DFT results

When a substitutional tellurium impurity at the oxygen site (Te_O) in ZnO (net spin 0 μB at charge +6 and 1 μB at charge +5) is calculated with r²SCAN (remark: the same atoms are lower as another defect; it has rearranged away from the named sites; one charge is never the lowest (negative U); an unsure charge correction; from an extrapolated curve; such values missed their lab check), the Franck–Condon energy E_FC in final charge state +6, from the ground-state geometry of initial charge state +5 is 1.94 eV and the Franck–Condon energy E_FC in final charge state +5, from the ground-state geometry of initial charge state +6 is 2.11 eV.

We ran HSE06 on a substitutional boron impurity at the silicon site complexed with a substitutional carbon impurity at the silicon site (B_Si–C_Si) in beta-Si3N4 (net spin 0 μB at charge -1 and 1 μB at charge -2) (remark: the pair isn't bound at some charges; such values missed their lab check) and found that its Franck–Condon energy E_FC in final charge state -1, from the ground-state geometry of initial charge state -2 is 1.24 eV, its Huang–Rhys factor S for relaxation in charge state -1 from the geometry of charge state -2 is 18, its accepting-mode phonon energy ħΩ for charge state -1, along the -1/-2 configuration coordinate is 64 meV, its accepting-mode phonon energy ħΩ for charge state -2, along the -1/-2 configuration coordinate is 43 meV and its emission FWHM at 0 K for hole capture in charge state -2 is 0.44 eV.

We ran r²SCAN on a substitutional cadmium impurity at the gallium site complexed with a vacancy on the gallium sublattice (Cd_Ga–V_Ga) in GaN (net spin 2 μB at charge +2 and 1 μB at charge +1) (remark: the same atoms are lower as another defect; one charge would lose its carrier to a band; from an extrapolated curve; such values missed their lab check) and found that its Franck–Condon energy E_FC in final charge state +2, from the ground-state geometry of initial charge state +1 is 0.48 eV and its Huang–Rhys factor S for relaxation in charge state +2 from the geometry of charge state +1 is 12.

We ran DD-r²SCAN on a substitutional zinc atom complexed with an interstitial fluorine atom (Zn_Si–F_i) in Si (net spin 2 μB at charge +1 and 1 μB at charge 0) (remark: the spin is unsure; from an extrapolated curve; such values missed their lab check) and found that its Franck–Condon energy E_FC in final charge state +1, from the ground-state geometry of initial charge state 0 is 0.13 eV and its Huang–Rhys factor S for relaxation in charge state +1 from the geometry of charge state 0 is 10.

We ran HISS on Sb on Hf's site in HfZrO4 (Pc) (net spin 0 μB at charge -3 and 1 μB at charge -4, in a metastable form at charge -4) (remark: one charge is never the lowest (negative U); the same atoms are lower as another defect; from an extrapolated curve; such values missed their lab check) and found that its Franck–Condon energy E_FC in final charge state -4, from the ground-state geometry of initial charge state -3 is 1.59 eV and its Huang–Rhys factor S for relaxation in charge state -4 from the geometry of charge state -3 is 53.

When a substitutional germanium atom complexed with an interstitial hydrogen atom (Ge_C–H_i) in cubic diamond (C) (net spin 1 μB at charge 0 and 0 μB at charge -1, in a metastable form at charge 0) is calculated with HSE06 (remark: the pair isn't bound at some charges; such values missed their lab check), the Franck–Condon energy E_FC in final charge state 0, from the ground-state geometry of initial charge state -1 is 0.14 eV, the Huang–Rhys factor S for relaxation in charge state 0 from the geometry of charge state -1 is 1.9, the accepting-mode phonon energy ħΩ for charge state 0, along the 0/-1 configuration coordinate is 76 meV, the Franck–Condon energy E_FC in final charge state -1, from the ground-state geometry of initial charge state 0 is 0.16 eV, the Huang–Rhys factor S for relaxation in charge state -1 from the geometry of charge state 0 is 2.0 and the accepting-mode phonon energy ħΩ for charge state -1, along the 0/-1 configuration coordinate is 79 meV.

We ran DD-r²SCAN on a substitutional carbon impurity at the oxygen site (C_O) in monoclinic ZrO2 (P21/c) (on the O site with 3 Zr neighbours at a mean 2.09 Å, net spin 0 μB at charge +6 and 1 μB at charge +5) (remark: it has rearranged away from the named sites; one charge is never the lowest (negative U); an unsure charge correction; such values missed their lab check) and found that its Franck–Condon energy E_FC in final charge state +6, from the ground-state geometry of initial charge state +5 is 2.23 eV, its Huang–Rhys factor S for relaxation in charge state +6 from the geometry of charge state +5 is 41, its accepting-mode phonon energy ħΩ for charge state +6, along the +6/+5 configuration coordinate is 51 meV, its Franck–Condon energy E_FC in final charge state +5, from the ground-state geometry of initial charge state +6 is 1.58 eV, its Huang–Rhys factor S for relaxation in charge state +5 from the geometry of charge state +6 is 28 and its accepting-mode phonon energy ħΩ for charge state +5, along the +6/+5 configuration coordinate is 54 meV.

We ran HSE06 on a substitutional tin impurity at the hafnium site complexed with a substitutional tantalum impurity at the hafnium site (Sn_Hf–Ta_Hf) in monoclinic HfO2 (net spin 0 μB at charge +1 and 1 μB at charge 0, in a metastable form at charge 0) (remark: one charge is never the lowest (negative U); such values missed their lab check) and found that its Franck–Condon energy E_FC in final charge state +1, from the ground-state geometry of initial charge state 0 is 0.88 eV, its Huang–Rhys factor S for relaxation in charge state +1 from the geometry of charge state 0 is 17, its accepting-mode phonon energy ħΩ for charge state +1, along the +1/0 configuration coordinate is 42 meV, its Franck–Condon energy E_FC in final charge state 0, from the ground-state geometry of initial charge state +1 is 0.80 eV, its Huang–Rhys factor S for relaxation in charge state 0 from the geometry of charge state +1 is 16 and its accepting-mode phonon energy ħΩ for charge state 0, along the +1/0 configuration coordinate is 40 meV.

We ran r²SCAN on a gallium-on-zinc antisite complexed with a vacancy on the indium sublattice (Ga_Zn–V_In) in InGaZnO4 (P2/m) (with its cations ordered, on the In site with 6 O neighbours at a mean 2.19 Å, net spin 1 μB at charge -1 and 0 μB at charge -2) (remark: from an extrapolated curve; such values missed their lab check) and found that its Franck–Condon energy E_FC in final charge state -1, from the ground-state geometry of initial charge state -2 is 0.43 eV and its Huang–Rhys factor S for relaxation in charge state -1 from the geometry of charge state -2 is 11.

We ran HISS on a substitutional oxygen impurity at the arsenic site (O_As) in GaAs (net spin 1 μB at charge 0 and 0 μB at charge -1) (remark: one charge is never the lowest (negative U); from an extrapolated curve; such values missed their lab check) and found that its Franck–Condon energy E_FC in final charge state 0, from the ground-state geometry of initial charge state -1 is 1.11 eV.

When a substitutional oxygen impurity at the nitrogen site (O_N) in AlN (net spin 0 μB at charge +1 and 1 μB at charge 0) is calculated with HSE06 (remark: one charge is never the lowest (negative U); from an extrapolated curve; such values missed their lab check), the Franck–Condon energy E_FC in final charge state 0, from the ground-state geometry of initial charge state +1 is 1.11 eV and the Huang–Rhys factor S for relaxation in charge state 0 from the geometry of charge state +1 is 20.

When the aluminum self-interstitial (Al_i) in alpha-Al2O3 (R-3c) (net spin 1 μB at charge +2 and 0 μB at charge +1) is calculated with r²SCAN (remark: one charge is never the lowest (negative U); such values missed their lab check), the Franck–Condon energy E_FC in final charge state +2, from the ground-state geometry of initial charge state +1 is 1.87 eV, the Huang–Rhys factor S for relaxation in charge state +2 from the geometry of charge state +1 is 28, the accepting-mode phonon energy ħΩ for charge state +2, along the +2/+1 configuration coordinate is 62 meV, the Franck–Condon energy E_FC in final charge state +1, from the ground-state geometry of initial charge state +2 is 1.55 eV, the Huang–Rhys factor S for relaxation in charge state +1 from the geometry of charge state +2 is 23 and the accepting-mode phonon energy ħΩ for charge state +1, along the +2/+1 configuration coordinate is 61 meV.

When a substitutional fluorine impurity at the oxygen site complexed with a vacancy on the indium sublattice (F_O–V_In) in bixbyite In2O3 (on the In site with 6 O neighbours at a mean 2.19 Å, net spin 2 μB at charge +2 and 1 μB at charge +1) is calculated with HSE06 (remark: the same atoms are lower as another defect; such values missed their lab check), the Franck–Condon energy E_FC in final charge state +2, from the ground-state geometry of initial charge state +1 is 0.89 eV, the Huang–Rhys factor S for relaxation in charge state +2 from the geometry of charge state +1 is 28, the accepting-mode phonon energy ħΩ for charge state +2, along the +2/+1 configuration coordinate is 27 meV, the Franck–Condon energy E_FC in final charge state +1, from the ground-state geometry of initial charge state +2 is 1.10 eV, the Huang–Rhys factor S for relaxation in charge state +1 from the geometry of charge state +2 is 32 and the accepting-mode phonon energy ħΩ for charge state +1, along the +2/+1 configuration coordinate is 31 meV.

We ran HSE06 on a vacancy of Y in cubic Y2O3 (Ia-3) (on the Y site with 6 O neighbours at a mean 2.28 Å, net spin 0 μB at charge -1 and 1 μB at charge -2, in a metastable form at charge -1) (remark: one charge is never the lowest (negative U); a lower electronic state was found; one charge would lose its carrier to a band; such values missed their lab check) and found that its Franck–Condon energy E_FC in final charge state -1, from the ground-state geometry of initial charge state -2 is 0.61 eV, its Huang–Rhys factor S for relaxation in charge state -1 from the geometry of charge state -2 is 18, its accepting-mode phonon energy ħΩ for charge state -1, along the -1/-2 configuration coordinate is 22 meV, its Franck–Condon energy E_FC in final charge state -2, from the ground-state geometry of initial charge state -1 is 0.87 eV, its Huang–Rhys factor S for relaxation in charge state -2 from the geometry of charge state -1 is 22 and its accepting-mode phonon energy ħΩ for charge state -2, along the -1/-2 configuration coordinate is 33 meV.

We ran HISS on an interstitial boron atom (B_i) in quartz (SiO2) (P3221) (net spin 1 μB at charge +2 and 0 μB at charge +1, in a metastable form at charge +1) (remark: one charge is never the lowest (negative U); such values missed their lab check) and found that its Franck–Condon energy E_FC in final charge state +2, from the ground-state geometry of initial charge state +1 is 3.48 eV and its Franck–Condon energy E_FC in final charge state +1, from the ground-state geometry of initial charge state +2 is 2.55 eV.

We ran HISS on a substitutional aluminum impurity at the titanium site (Al_Ti) in anatase TiO2 (I41/amd) (net spin 1 μB at charge 0 and 0 μB at charge -1) (remark: the same atoms are lower as another defect; such values missed their lab check) and found that its Franck–Condon energy E_FC in final charge state 0, from the ground-state geometry of initial charge state -1 is 1.54 eV, its Huang–Rhys factor S for relaxation in charge state 0 from the geometry of charge state -1 is 31, its accepting-mode phonon energy ħΩ for charge state 0, along the 0/-1 configuration coordinate is 45 meV, its Franck–Condon energy E_FC in final charge state -1, from the ground-state geometry of initial charge state 0 is 1.77 eV, its Huang–Rhys factor S for relaxation in charge state -1 from the geometry of charge state 0 is 31 and its accepting-mode phonon energy ħΩ for charge state -1, along the 0/-1 configuration coordinate is 54 meV.

When a substitutional carbon atom complexed with a substitutional phosphorus atom (C_Ge–P_Ge) in Ge (net spin 1 μB at charge 0 and 0 μB at charge -1) is calculated with DD-r²SCAN (remark: the pair isn't bound at some charges; such values missed their lab check), the Franck–Condon energy E_FC in final charge state 0, from the ground-state geometry of initial charge state -1 is 0.13 eV, the Huang–Rhys factor S for relaxation in charge state 0 from the geometry of charge state -1 is 5.6, the accepting-mode phonon energy ħΩ for charge state 0, along the 0/-1 configuration coordinate is 23 meV, the Franck–Condon energy E_FC in final charge state -1, from the ground-state geometry of initial charge state 0 is 0.12 eV, the Huang–Rhys factor S for relaxation in charge state -1 from the geometry of charge state 0 is 5.2 and the accepting-mode phonon energy ħΩ for charge state -1, along the 0/-1 configuration coordinate is 23 meV.

When a substitutional boron impurity at the silicon site complexed with a substitutional magnesium impurity at the silicon site (B_Si–Mg_Si) in 4H-SiC (on the quasi-cubic site of Si and the quasi-cubic site of Si, net spin 2 μB at charge -1 and 1 μB at charge -2) is calculated with r²SCAN (remark: the spin is unsure; such values missed their lab check), the Franck–Condon energy E_FC in final charge state -1, from the ground-state geometry of initial charge state -2 is 0.20 eV, the Huang–Rhys factor S for relaxation in charge state -1 from the geometry of charge state -2 is 2.8, the accepting-mode phonon energy ħΩ for charge state -1, along the -1/-2 configuration coordinate is 55 meV, the Franck–Condon energy E_FC in final charge state -2, from the ground-state geometry of initial charge state -1 is 0.28 eV, the Huang–Rhys factor S for relaxation in charge state -2 from the geometry of charge state -1 is 3.6 and the accepting-mode phonon energy ħΩ for charge state -2, along the -1/-2 configuration coordinate is 65 meV.